Calculated properties

- amorphous In-Ga-Zn-O (In:Ga:Zn = 2:1:3), O atom (neighbours Ga at 1.89 Å (which has 4 O), Zn at 2.07 Å (5 O), Zn at 2.09 Å (4 O), In at 2.20 Å (6 O)), defect-free, quenched sample 5: LAK ΔSCF on r2SCAN geometries (remark: not checked against measurements; a learned potential made the glass) core-level O 1s binding-energy shift (relative to its element's mean in the defect-free film) -0.12 eV